Computed values

We ran r²SCAN on Cr2Fe3Al3 in Immm, #71 and found that its log-log slope of magnetic moment versus volume is 3.25 and its bulk modulus B is 94.4 GPa. We ran r²SCAN on Mn22NiC6 in Fm-3m, #225 and found that its N_3d(EF) of Mn in states/(eV·Mn atom) is 0.57, its N_3d(EF) of Ni in states/(eV·Ni atom) is 0.33 and its N_2p(EF) of C in states/(eV·C atom) is 0.092. When YbPSe4 in P-1 is calculated with r2SCAN+rVV10, the average Bader volume of Yb is 15.8 Å^3, the average Bader volume of P is 14.5 Å^3 and the average Bader volume of Se is 31.6 Å^3. We ran r2SCAN shifted to the HSE06 gap on MgRh2SnO6 in R3, #146 and found that its ordinary refractive index at 589 nm is 2.65 and its refractive index for 589 nm light polarised parallel to the c-axis is 2.72. When FePd12In3 in P4/mmm, #123 is calculated with r²SCAN, the largest sphere-integrated spin magnetic moment is 3.56 μB. We ran r²SCAN on Sr3Pd8Pt in R-3m and found that its N_4d(EF) of Sr in states/(eV·Sr atom) is 0.14, its N_4d(EF) of Pd in states/(eV·Pd atom) is 0.82 and its N_5d(EF) of Pt in states/(eV·Pt atom) is 0.99. We ran r²SCAN on HfNi12Zn3 in P4/mmm, #123 and found that its Hf atomic magnetic moment μ(Hf) is -0.06 μB. When Sr3CoFe2O9 in C2/m, #12 is calculated with r2SCAN+U, the EFG tensor eigenvalue Vzz for Co is 8.90 ×10²¹ V/m², the Co-site field-gradient asymmetry parameter is 0.05, the Co quadrupolar coupling magnitude is 90.4 MHz, the highest zero-field quadrupole resonance frequency of the Co nuclei is 19.4 MHz, the EFG tensor eigenvalue Vzz for Fe is 2.53 ×10²¹ V/m² and the Fe-site field-gradient asymmetry parameter is 0.00. We ran r²SCAN on Ta6Mo5Zn in Immm and found that its Im ε_inter at ħω = 3 eV is 19 and its Im ε_inter at ħω = 5 eV is 16. We ran r2SCAN shifted to the HSE06 gap on K2CePuO6 in Fm-3m, #225 and found that its long-wavelength refractive index is 2.17, its high-frequency dielectric constant is 4.70, its 589 nm refractive index is 2.29, its direct absorption onset at α = 1 μm⁻¹ is 2.56 eV, its computed offset of the absorption onset above the band gap is 0.14 eV and its direct absorption onset at α = 10 μm⁻¹ is 3.26 eV. We ran r²SCAN on Na2CaTeS4 in Imma and found that its NN Te–S separation is 2.66 Å, its NN Ca–S separation is 2.81 Å and its NN Na–S separation is 2.83 Å. When ordered Ba0.5Ca0.5P2O6 in P21/c, #14 is calculated with r²SCAN, the Ca quadrupolar coupling magnitude is 2.27 MHz and the highest zero-field quadrupole resonance frequency of the Ca nuclei is 0.455 MHz. When PTeS3 in P21/c, #14 is calculated with r2SCAN+rVV10, the elastic stiffness constant C11 is 19.7 GPa, the elastic stiffness constant C12 is 5.0 GPa, the elastic stiffness constant C13 is 9.6 GPa, the elastic stiffness constant C22 is 22.7 GPa, the elastic stiffness constant C23 is 15.4 GPa and the elastic stiffness constant C33 is 30.9 GPa. When ZrPd4Sb in Cmmm is calculated with r²SCAN, the average net Bader charge per Zr atom is 1.74 e, the average net Bader charge per Pd atom is -0.52 e and the average net Bader charge per Sb atom is 0.35 e. When Zn2TaMoO6 in P21/m, #11 is calculated with r2SCAN+U, the magnetic moment is 0.00 μB/atom. We ran r²SCAN on PdZn5 in Pmmn, #59 and found that its electron occupation of the 4d subshell per palladium atom is 9.6, its DOS-weighted average of E − EF over occupied Pd 4d states is -3.64 eV, its electron occupation of the 3d subshell per zinc atom is 10 and its DOS-weighted average of E − EF over occupied Zn 3d states is -7.95 eV. We ran r²SCAN on CdPu2O8 in C2/m and found that its electron density-of-states effective mass is 14 mₑ, its conduction-band effective DOS at room temperature is 1.3e+21 cm⁻³, its separation between the lowest conduction band and the next one of the same spin is 0.00 eV, its hole eff. mass is 3.9 mₑ, its hole DOS effective mass is 3.7 mₑ and its effective density of states for holes at room temperature is 1.8e+20 cm⁻³. When ZrFe2CP in Cmcm, #63 is calculated with r²SCAN, the DOS-weighted average of E − EF over occupied P 3p states is -5.53 eV. We ran r2SCAN+rVV10 on CuHgInTe3 in Cm and found that its NN Cu–Te separation is 2.56 Å, its NN In–Te separation is 2.78 Å and its NN Hg–Te separation is 2.79 Å. We ran r²SCAN on NaNpO4 in Cmmm, #65 and found that its density ρ is 6.30 g cm⁻³. We ran r²SCAN on VMoN2 in P63/mmc, #194 and found that its magnetic moment is 0.00 μB/atom. When TiMo2Te6 in C2/m, #12 is calculated with r2SCAN+rVV10, the EFG tensor eigenvalue Vzz for Ti is -2.77 ×10²¹ V/m², the Ti-site field-gradient asymmetry parameter is 0.58, the Ti quadrupolar coupling magnitude is 16.6 MHz, the highest zero-field quadrupole resonance frequency of the Ti nuclei is 3.42 MHz, the EFG tensor eigenvalue Vzz for Mo is -8.33 ×10²¹ V/m² and the Mo-site field-gradient asymmetry parameter is 0.35. When Cs3Sn2GeBr9 in P-3m1, #164 is calculated with r2SCAN+rVV10, the electron effective mass m* is 0.26 mₑ. We ran r²SCAN on Yb8Cl17 in C2/c and found that its total spin magnetic moment with spin-orbit coupling is 0.45 μB per formula unit.